Calculated properties

[r²SCAN] tetragonal Ta5Cr3 in P4/mmm, No. 123: mass density = 14.19 g/cc, average nearest-neighbor distance = 2.661 Å, lattice parameter a = 3.117 Å, unit cell dimension c = 12.78 Å, Ta-site bond distance averaged over the first neighbor shell = 2.900 Å
[GGA-PBEsol] cubic Ba2RuFeSe6 in Fm-3m, No. 225: mass density = 6.330 g/cc, average nearest-neighbor distance = 2.650 Å, lattice parameter a = 9.831 Å, average of the 2 shortest interatomic distances from the Se site = 2.458 Å
[r²SCAN] tetragonal Hf2RePt in P4/mmm, No. 123: mass density = 17.31 g/cc, average nearest-neighbor distance = 2.834 Å, lattice parameter a = 3.328 Å, unit cell dimension c = 6.393 Å, average of the 8 shortest interatomic distances from the Re site = 2.824 Å
[HSE] OsGa2 in Fddd: mass density = 12.90 g/cc, average nearest-neighbor distance = 2.570 Å, lattice parameter a = 4.722 Å, b-axis lattice constant = 8.249 Å, unit cell dimension c = 8.716 Å, average of the 10 shortest interatomic distances from the Os site = 2.671 Å
[r2SCAN+D3(BJ)] Zr3S2Te2Se2 in P1, P1 order with 53% unlike pairs: mass density = 5.126 g/cc, average nearest-neighbor distance = 2.653 Å, lattice parameter a = 6.608 Å, b-axis lattice constant = 7.478 Å, unit cell dimension c = 9.988 Å
[GGA-PBEsol] RbMgAuTe2 in I-4m2: mass density = 6.215 g/cc, average nearest-neighbor distance = 3.016 Å, lattice parameter a = 4.424 Å, unit cell dimension c = 15.35 Å, average of the 8 shortest interatomic distances from the Au site = 2.980 Å
[r²SCAN] Ga8P7Sb in I-42m: mass density = 4.391 g/cc, average nearest-neighbor distance = 2.380 Å, lattice parameter a = 5.537 Å, unit cell dimension c = 22.11 Å, average of the 4 shortest interatomic distances from the P site = 2.375 Å
[HSE] tetragonal SrLi2Se2 in I4_1/amd, No. 141: mass density = 3.359 g/cc, average nearest-neighbor distance = 2.552 Å, lattice parameter a = 6.245 Å, unit cell dimension c = 13.15 Å, average of the 2 shortest interatomic distances from the Se site = 2.419 Å
[GGA-PBEsol] rhombohedral Lu6TaO12 in R-3, No. 148: mass density = 9.824 g/cc, average nearest-neighbor distance = 2.092 Å, lattice parameter a = 9.579 Å, unit cell dimension c = 9.079 Å, average of the 6 shortest interatomic distances from the Lu site = 2.231 Å
[r²SCAN] trigonal CuPd2In2 in P-3m1, No. 164: mass density = 9.231 g/cc, average nearest-neighbor distance = 2.686 Å, lattice parameter a = 4.368 Å, unit cell dimension c = 5.509 Å, average of the 11 shortest interatomic distances from the Pd site = 2.798 Å
[HSE] rhombohedral BaSnO3 in R-3m, No. 166: mass density = 6.563 g/cc, average nearest-neighbor distance = 2.227 Å, lattice parameter a = 5.921 Å, unit cell dimension c = 22.80 Å, average of the 6 shortest interatomic distances from the Sn site = 2.063 Å; vs expt.: BaSnO3 (cubic, Pm-3m): density = 7.24 g/cm³ (298 K)
[HSE] CaTl2Se2O8 in R-3m: mass density = 5.601 g/cc, average nearest-neighbor distance = 1.835 Å, lattice parameter a = 5.733 Å, unit cell dimension c = 22.95 Å, average of the 6 shortest interatomic distances from the Ca site = 2.487 Å
[HSE] elpasolite Cs2AgBiCl6, -2.25% equibiaxial strain in (001): mass density = 4.180 g/cc, average nearest-neighbor distance = 2.884 Å, shortest Ag–neighbor distance in the first coordination shell = 2.643 Å, maximum distance from Ag to its first-shell neighbors = 2.866 Å, strain along the (001) plane normal = 2.362 %
[r²SCAN] trigonal La6Co2Mn in P-31m, No. 162: mass density = 6.101 g/cc, average nearest-neighbor distance = 2.738 Å, lattice parameter a = 7.007 Å, unit cell dimension c = 6.440 Å, average of the 6 shortest interatomic distances from the Mn site = 2.730 Å
[r²SCAN] La3Ni2N6 in I4/mmm: mass density = 7.005 g/cc, average nearest-neighbor distance = 2.064 Å, lattice parameter a = 3.810 Å, unit cell dimension c = 20.18 Å, average of the 5 shortest interatomic distances from the Ni site = 1.921 Å
[r²SCAN] trigonal Ta3Mo2CN4 in P3m1, No. 156: mass density = 12.59 g/cc, average nearest-neighbor distance = 2.197 Å, lattice parameter a = 2.927 Å, unit cell dimension c = 14.27 Å, average of the 6 shortest interatomic distances from the Mo site = 2.195 Å
[r²SCAN] trigonal PdRuF6 in P312, No. 149: mass density = 5.273 g/cc, average nearest-neighbor distance = 1.961 Å, lattice parameter a = 4.943 Å, unit cell dimension c = 4.784 Å, average of the 6 shortest interatomic distances from the Pd site = 2.152 Å
[GGA-PBEsol] VPt3 in Pm-3m, +3% biaxial strain in the (001) plane: mass density = 17.78 g/cc, average nearest-neighbor distance = 2.733 Å, shortest V–neighbor distance in the first coordination shell = 2.733 Å, maximum distance from V to its first-shell neighbors = 2.817 Å, strain along the (001) plane normal = -3.253 %
[GGA-PBEsol] CuSnSb in P3m1: mass density = 7.603 g/cc, average nearest-neighbor distance = 2.615 Å, lattice parameter a = 4.006 Å, unit cell dimension c = 4.778 Å, average of the 6 shortest interatomic distances from the Cu site = 2.628 Å
[GGA-PBEsol] trigonal NaSrSbCl6 in P312, No. 149: mass density = 2.820 g/cc, average nearest-neighbor distance = 2.704 Å, lattice parameter a = 7.076 Å, unit cell dimension c = 6.044 Å, average of the 6 shortest interatomic distances from the Sr site = 2.861 Å
[r²SCAN] IrRuZnGa in F-43m, +1% biaxial strain in the (110) plane: mass density = 12.96 g/cc, average nearest-neighbor distance = 2.596 Å, shortest Ga–neighbor distance in the first coordination shell = 2.594 Å, maximum distance from Ga to its first-shell neighbors = 2.631 Å, strain along the (110) plane normal = -0.833 %
[r²SCAN] monoclinic TiSSe in C2, No. 5, C2 site ordering: mass density = 3.189 g/cc, average nearest-neighbor distance = 2.321 Å, lattice parameter a = 8.020 Å, b-axis lattice constant = 10.28 Å, unit cell dimension c = 8.031 Å, conventional unit cell angle β = 90.04 degrees
[r²SCAN] orthorhombic AgIn2AsS4 in Pmn2_1, No. 31: mass density = 4.600 g/cc, average nearest-neighbor distance = 2.401 Å, lattice parameter a = 8.460 Å, b-axis lattice constant = 8.535 Å, unit cell dimension c = 5.406 Å, average of the 4 shortest interatomic distances from the In site = 2.612 Å
[r²SCAN] cubic Ti6Ga2Se in Fm-3m, No. 225: mass density = 5.259 g/cc, average nearest-neighbor distance = 2.545 Å, lattice parameter a = 8.612 Å, average of the 6 shortest interatomic distances from the Se site = 2.400 Å
[r²SCAN] NiRu4Al5 in P3m1: mass density = 7.194 g/cc, average nearest-neighbor distance = 2.567 Å, lattice parameter a = 2.782 Å, unit cell dimension c = 20.59 Å, average of the 12 shortest interatomic distances from the Ru site = 2.694 Å
[GGA-PBEsol] rhombohedral SmScP2 in R-3m, No. 166: mass density = 5.154 g/cc, average nearest-neighbor distance = 2.711 Å, lattice parameter a = 3.890 Å, unit cell dimension c = 18.98 Å, average of the 6 shortest interatomic distances from the Sm site = 2.824 Å
[HSE] trigonal Cs2CeBr6 in P-3m1, No. 164: mass density = 4.087 g/cc, average nearest-neighbor distance = 3.025 Å, lattice parameter a = 7.950 Å, unit cell dimension c = 6.572 Å, Br-site bond distance averaged over the first neighbor shell = 2.764 Å
[r²SCAN] tetragonal ReCr8 in I4/mmm, No. 139: mass density = 9.522 g/cc, average nearest-neighbor distance = 2.431 Å, lattice parameter a = 8.573 Å, unit cell dimension c = 2.857 Å, average of the 8 shortest interatomic distances from the Re site = 2.516 Å
[r²SCAN] TiRh2Ga in Fm-3m: mass density = 9.523 g/cc, average nearest-neighbor distance = 2.636 Å, lattice parameter a = 6.087 Å, average of the 8 shortest interatomic distances from the Rh site = 2.636 Å
[GGA-PBEsol] orthorhombic Ni2Au2Sn3 in Amm2, No. 38: mass density = 11.04 g/cc, average nearest-neighbor distance = 2.673 Å, lattice parameter a = 3.923 Å, b-axis lattice constant = 3.973 Å, unit cell dimension c = 16.74 Å, Au-site bond distance averaged over the first neighbor shell = 2.839 Å
[GGA-PBEsol] Ti5W4Ir in P4/mmm: mass density = 12.68 g/cc, average nearest-neighbor distance = 2.702 Å, lattice parameter a = 3.111 Å, unit cell dimension c = 15.79 Å, average of the 8 shortest interatomic distances from the W site = 2.711 Å
[r2SCAN+rVV10] orthorhombic Sn4Zn4Te3Se5 in Cmm2, No. 35, Cmm2 chemical order, 25% hetero-pairs: mass density = 5.578 g/cc, average nearest-neighbor distance = 2.698 Å, lattice parameter a = 8.620 Å, b-axis lattice constant = 8.805 Å, unit cell dimension c = 11.88 Å